Calculated properties

Crystal & Symmetry & System & Functional & Computed Kohn–Sham gap in the local-density approximation (LDA) [eV] \\
\hline
BaRu$_2$Sc$_4$Sn & Cmcm & compare: mixture & DFT-LDA & 0.00 \\
HfIrSc$_2$ & Cmcm & compare: mixture & DFT-LDA & 0.00 \\